CaMg15Ge16AsN31 (P1) was studied in r²SCAN, where its theoretical density equals 4.43 g/cm³, its formation energy with respect to competing phases equals 57 meV/atom and its cohesive energy E<sub>c</sub> equals 4.45 eV atom⁻¹.